theta-Al2O3 (space group C2/m), Mg migration by the vacancy mechanism, path: the lowest for long-range travel along one line, on Al's site, paired with a vacancy of Al, charge -4 by PBEsol (remark: the pair may not be bound; not checked against measurements) => migration energy 2.66 eV
the gas-phase reaction HfF4(py) → HfF4 + pyridine, py: pyridine by a collision-limit estimate on PBE0-D3(BJ) (remark: not checked against measurements) => maximum possible log10 k∞ at 200 °C, k∞ in s⁻¹ 6.2, maximum possible log10 k∞ at 300 °C, k∞ in s⁻¹ 8.2, maximum possible log10 k∞ at 400 °C, k∞ in s⁻¹ 9.6
asymmetric 50.1° grain boundary (2 -3 0)/(-2 8 -7) (Σ39) in CsCl-type RhAl by r2SCAN + Landauer transport (remark: this method missed its lab check on pure metals' clean boundaries) => resistance-area product 4.30 fΩ m², mean reflection coefficient for electrons arriving from the (2 -3 0) grain 64.7 %, mean reflection coefficient for electrons arriving from the (-2 8 -7) grain 64.1 %, Landauer conductance per unit area 0.1498 ×10¹⁵ S/m²
amorphous In-Ga oxide (In:Ga = 1:1), O atom (bonded to 3 Ga; 3.10 Å from the defect) at an O vacancy (charge 0; the missing O was bonded to 3 Ga; nearest metals Ga at 1.5 Å, Ga at 1.7 Å, Ga at 2.5 Å, In at 3.0 Å and Ga at 3.3 Å) by r²SCAN (remark: not checked against measurements; a learned potential made the glass; with the core hole its sign may differ) => initial-state O 1s core-level shift (CLS) from the mean O binding energy in the defect-free film 0.10 eV, change in the atom's initial-state O 1s binding energy on introducing the defect -0.37 eV
Si, interstitial rhodium, charge 0, spin 1/2, about C2v symmetry, nucleus: Si with 4 Si at 2.36 Å, 6.05 Å from the atom with the most spin, mean of 4 alike by DD-PBE0 on HSE06 geometries (remark: sensitive to the k-mesh) => local spin population from Voronoi analysis 0.006 electrons
the reaction cyclo[C(CC)CCH(O)CHCHCH]* + O* → cyclo[C(CC)CCH(O)CCHCH]* + OH* on Mo(111) by rev-vdW-DF2 => r(C···H) of the scissile bond in the transition structure 1.83 Å, H-O separation at the saddle point for the nascent bond 1.04 Å, magnitude of the imaginary vibrational wavenumber at the saddle point, slab kept rigid 162 cm^-1, transition-state net Bader charge of the adsorbate -3.65 e, ZPE correction to the forward barrier -0.10 eV
aqueous conversion of [Zn(NH3)2(H2O)4]²⁺ (octahedral, singlet) to [Zn(NH3)2(H2O)3]²⁺ (trigonal bipyramidal, singlet), water in the balanced reaction taken as liquid by PBE0-D3(BJ)/SMD//B3LYP-D4 with no outer waters (remark: not checked against measurements) => standard free energy change ΔG° at 25 °C -10.3 kJ/mol
the gas-phase dissociative ionization e⁻ + CBr → C⁺ + Br + 2 e⁻ by B2GP-PLYP-D3(BJ)//ωB97X-D3(BJ) (remark: not checked against measurements) => thermodynamic threshold energy at 0 K 14.60 eV
symmetric Σ5 [001] tilt grain boundary on the (310) plane of CsCl-type NiAl containing Si in place of Ni, 1.29 solute atoms/nm² by r2SCAN + Landauer transport (remark: this method missed its lab check on pure metals' clean boundaries; may not be converged) => added area-specific resistance vs. the undoped boundary 0.121 fΩ m², resistance-area product 0.696 fΩ m², average reflection probability R 41.0 %, Landauer conductance per unit area 0.5899 ×10¹⁵ S/m²
gas-phase dissociation AlCl(OMe)⁻ → AlCl⁻ + OCH3 by ωB97M-V//ωB97X-D3(BJ) (remark: not checked against measurements) => reaction energy for dissociation at 0 K 4.62 eV
4H-SiC(0001) slab with one H atom bonded to each top-layer Si atom, C atom (in CHF2; bonded to H and 2 F, and to Si of the surface) of reacted CF2 (turned into CHF2 (with H from the slab, on Si)), at a coverage of 1.02/nm² by r2SCAN ΔSCF on r2SCAN+rVV10 geometries (remark: other products may be lower) => C 1s core ionization energy (relative to the vacuum level of the surface with no adsorbate, calibrated using one experimental peak) 293.44 eV, C 1s binding energy shift relative to the substrate peak 5.47 eV, initial-state C 1s chemical shift referenced to the substrate signal 3.96 eV, ΔBE_final(C 1s) vs. substrate peak 1.51 eV
reaction of Si(OSiH3)2Cl–OSiH3 (model compound for SiO2) with HF and the H3O⁺ ion that cleaves the Si–O linkage in water, associative mechanism, 3 additional explicit waters, preformed etchant complex at 1 mol/L by ωB97M-V/SMD//B3LYP-D4 (remark: this method missed its lab check) => ΔGRC relative to isolated reactants (T = 25 °C) 43.9 kJ/mol, Gibbs energy of activation for TS1 measured from the separated reactants (Si-F formation and H transfer, 25 °C) 68.7 kJ/mol, Gibbs free energy at 25 °C of adduct intermediate Int1 referenced to the infinitely separated reactants 55.8 kJ/mol, Gibbs energy ΔG of the 2nd intermediate (addition complex) relative to the infinitely separated reactants at 25 °C 50.2 kJ/mol, Gibbs free energy of the product complex relative to the separated reactants at 25 °C 28.1 kJ/mol
hydroxylated monoclinic HfO2(-111), with 2.3 terminal OH and 2.3 bridging OH per nm², N atom (bonded to 2 C and Zr; one of 2 alike) of intact adsorbed Zr(NMe2)4, coverage 0.76 per nm² by HSE06 ΔSCF on r2SCAN+rVV10 geometries (remark: not checked against measurements; at best metastable, as a reacted form is lower) => N 1s core-level shift relative to N bonded to 2 C and Zr in gas-phase Zr(NMe2)4 -0.17 eV
I in place of one Ti atom in the top plane of the Si/Ti-terminated C54-TiSi2(131) surface, a < b < c setting, I relaxes off-site by BEEF-vdW on rescaled rev-vdW-DF2 geometries (remark: the same calculation in rev-vdW-DF2 missed its lab check on pure metals; metastable, as the impurity lies lower away from the site; reference state: metastable, as a structure with a displaced host atom lies lower) => segregation energy relative to the equivalent site 4.6 Å below the surface (negative if this site is favored) -6.33 eV
hexagonal BN, rhenium replacing boron by DD-RSH-CAM => dNN(Re–N) at q = +2 1.84 Å, Re displacement from the ideal lattice site, charge state +2 1.08 Å, dNN(Re–N) at q = +1 1.88 Å, Re displacement from the ideal lattice site, charge state +1 1.17 Å, dNN(Re–N) at q = 0 1.91 Å, Re displacement from the ideal lattice site, charge state 0 1.30 Å
InGaZnO4 (space group P2/m), interstitial platinum, cation-ordered cell, lowest-energy image of the migration path by PBEsol (remark: a rival form or path lies close; not checked against measurements) => lowest principal value of the elastic dipole tensor for q = +2, EF = E_VBM (positive = expansive) 18.7 eV, P2 (principal elastic dipole components ordered P1 ≤ P2 ≤ P3, positive = expansive), q = +2, EF = E_VBM 23.6 eV, P_max(q = +2, EF = E_VBM), largest eigenvalue of the elastic dipole tensor (positive = expansion) 32.6 eV
CH3-functionalized α-cristobalite SiO2(101) with 4.9 Si–CH3 sites/nm², O atom (in N2O; bonded to N, and to Si of the surface) of reacted N2O (turned into CH3N2O (with CH3 from the slab, on Si)), at a coverage of 0.61/nm² by r2SCAN on r2SCAN+rVV10 geometries (remark: other products may be lower) => ground-state partial charge on O from Bader analysis -1.05 e, Bader charge on O in the core-hole state, including the charge of the hole -0.63 e, increase in the adsorbate's Bader electron population with the core hole (an overestimate of the charge transfer) 0.33
single Ru adatom on Cu(111) with Pd in a quarter of its top layer by r2SCAN+rVV10 (remark: the added element's arrangement is assumed) => nearest Cu neighbor distance in the transition-state geometry of the most favorable hop 2.37 Å, saddle-point height over the outermost atom of the clean surface, lowest-energy hopping path 1.90 Å, q_Bader(TS), lowest-barrier hop 0.20 e, abs(ms) of the adatom from Hirshfeld partitioning, saddle point of the lowest-barrier hop 2.79 μ_B
Cl atom transfer from adsorbed SiH2Cl2 to the Si-terminated CoSi2(111) surface, leaving SiH2Cl* by harmonic transition-state theory on RPBE//rev-vdW-DF2 => log10 of the reverse reaction rate per site in s⁻¹ at unit coverages and 300 °C 0.6, log10 of the reaction probability per gas-surface collision at 300 °C -14.3
O2 on Se's site in free-standing monolayer PdSe2 (pentagonal) by r2SCAN+rVV10 + SOC (remark: such values missed their lab check) => E(0/-) - E_VBM 1.78 eV, E_CBM - E(0/-) -0.18 eV, ε(0/-1) vs. vacuum -3.82 eV
amorphous mixed oxide of indium, gallium and zinc in the atomic proportions 1:1:2, O atom (neighbours Ga at 1.86 Å (which has 4 O), In at 2.12 Å (5 O), In at 2.13 Å (5 O); 2.89 Å from the defect) at an O vacancy (charge +1; the missing O was bonded to 2 In and 2 Zn; nearest metals Zn at 1.8 Å, In at 2.2 Å, In at 2.5 Å, Zn at 2.6 Å and Ga at 3.3 Å) by HSE06 on r2SCAN geometries (remark: not checked against measurements; a learned potential made the glass; this form is never the stable one in HSE06) => oxygen-17 isotropic hyperfine coupling (HFC) -89.0 MHz, smallest-magnitude ¹⁷O A-tensor principal component -75.0 MHz, intermediate-magnitude ¹⁷O A-tensor principal component -76.0 MHz, principal value of A(¹⁷O) with the largest magnitude -115 MHz
CuAl2 (space group I4/mcm), free-standing wire, 0.83 nm across and running along [001],, modeled as a periodic Al12Cu6 cell of 18 atoms by RPBE on rescaled r2SCAN geometries (remark: this method missed its lab check on elements' work functions) => Φ 4.40 eV
Mo(cyclo[CCHCHCHCH])Cp adsorbed on Mo/N-terminated β-Mo2N(001) by RPBE//rev-vdW-DF2 (remark: the same calculation in rev-vdW-DF2 missed its lab check) => formation energy w.r.t. Mo(s) + CH4(g) + H2(g) 12.57 eV
amorphous In-Zn mixed oxide with a molar In-to-Zn ratio of 2:1, In atom (bonded to 6 O; 2.68 Å from the defect) at an O vacancy holding two H (charge +2; as one H on metal and a hydroxyl; the missing O was bonded to 2 In and 2 Zn; nearest metals In at 2.0 Å, Zn at 2.1 Å, In at 2.7 Å, Zn at 3.3 Å and Zn at 3.4 Å) by r²SCAN (remark: such values missed their lab check, which had only other elements; a learned potential made the glass) => ¹¹⁵In NMR quadrupolar coupling parameter C_Q -131 MHz, asymmetry parameter of the nuclear quadrupole interaction 0.71
TiAl3 (space group I4/mmm), C_i diffusion by PBEsol on rescaled r2SCAN geometries (remark: not checked against measurements) => 3D migration energy barrier Em without zero-point correction 2.21 eV, 3D diffusion barrier with r2SCAN zero-point correction 2.18 eV
wurtzite GaN alloyed with Ca and Hf at 8.33% and 8.33% of the cation sites, respectively, (0001) layer biaxially strained by +2%, one Ga40Ca4Hf4N48 quasirandom cell, no configurational averaging by PBEsol (remark: not checked against measurements) => static k value perpendicular to the c-axis at fixed strain 11.60, clamped static relative permittivity along the c axis 13.68
gaseous FCO⁻, singlet, much stretched, anion of: fluoroformyl radical by ωB97X-D3(BJ) => E_ZPE 0.165 eV
bare cobalt(0001), reaction Ru(tmm)(CO)3 → Ru(tmm)(CO)2* + CO* (Ru(tmm)(CO)3 = tricarbonyl(trimethylenemethane)ruthenium) at a full inhibitor layer of acetic acid (bound by AcOH → C2H3O2* + ½ H2; 6.8 per nm²), less one molecule per cell,, lateral cell area: 1.47 nm² by optB88-vdW//r2SCAN+rVV10 (remark: not checked against measurements; from a constrained structure, not a true saddle; the inhibitors move aside, over an unknown barrier; the top may be a constrained point on the way into the layer) => saddle-point energy relative to the isolated reactants 1.76 eV, ΔE‡ shift of the TS level by the inhibitor (inhibited − uninhibited, best site on each) 3.98 eV
free pair of neutral cobalt and hafnium atoms, lowest electronic state identified by scalar-relativistic r2SCAN => splitting between the two lowest-energy electron configurations found (R = 0.8 Å) 0.14 eV, splitting between the two lowest-energy electron configurations found (R = 0.9 Å) 0.47 eV, splitting between the two lowest-energy electron configurations found (R = 1 Å) 0.59 eV, splitting between the two lowest-energy electron configurations found (R = 1.1 Å) 0.42 eV, splitting between the two lowest-energy electron configurations found (R = 1.2 Å) 0.22 eV, splitting between the two lowest-energy electron configurations found (R = 1.4 Å) 0.22 eV
H_i in a-In-Ga-Zn-O (In:Ga:Zn = 2:1:3) by HISS (remark: a learned potential made the glass; not checked against measurements) => between-sample standard deviation of the +1/-1 thermodynamic transition level, with each charge state at its energetically most favorable site and the -1 state restricted to the hydride 0.10 eV
free pair of neutral copper and lutetium atoms, lowest-energy state found, separate α and β spatial orbitals by scalar-relativistic MP2 (remark: unlike r2SCAN's) => N↑ − N↓ at 1.6 Å separation 0.00, N↑ − N↓ at 1.8 Å separation 0.00
Si3N4 on the polar faces of Al0.25Ga0.75N, N vacancy (charge +3; 2.3 Å into the amorphous Si3N4 from the interface at the N face (000-1) of Al0.25Ga0.75N; nearest its centre are N at 1.7 Å, Si at 2.2 Å and Si at 2.3 Å) in a stack by PBEsol on HSE06 geometries (remark: atoms' shifts narrowly missed their lab check; one small model of the interface; includes a wider rearrangement of the stack) => N 1s ΔBE due to the defect (initial state, single atom, r = 1.7 Å from the defect centre) 1.28 eV, Si 2p ΔBE due to the defect (initial state, single atom, r = 2.2 Å from the defect centre) 0.48 eV, Si 2p ΔBE due to the defect (initial state, single atom, r = 2.3 Å from the defect centre) 0.92 eV, Si 2p ΔBE due to the defect (initial state, single atom, r = 2.5 Å from the defect centre) 0.68 eV, N 1s ΔBE due to the defect (initial state, single atom, r = 2.6 Å from the defect centre) -0.95 eV, N 1s ΔBE due to the defect (initial state, single atom, r = 2.7 Å from the defect centre) 1.00 eV